| Crystal | Space group | Method | Result |
|---|---|---|---|
| chalcopyrite BeSnAs<sub>2</sub> | I-42d, no. 122 | DFT-r2SCAN | gap slope with pressure -20.4 meV/GPa; theoretical gap slope with log volume 1.38 eV; theoretical least direct gap slope with log volume 1.37 eV; hydrostatic bulk modulus 68.0 GPa |
| Na2Mn3Cl8 | R-3m | r2SCAN+U | gap slope with pressure -70.0 meV/GPa; theoretical gap slope with log volume 1.88 eV; theoretical least direct gap slope with log volume 1.88 eV; log moment slope with log volume 0.01; hydrostatic bulk modulus 26.9 GPa |